First-principles data

Q: What does PBEsol give for a neutral vacancy on the tin sublattice (VSn) (7-fold site) in Ni3PSn2Cl in R3m, rhombohedral (28-atom supercell)?
A: The D(E) averaged from about 0.4 eV below to about 0.4 eV above EF is 0.566 states/eV per atom.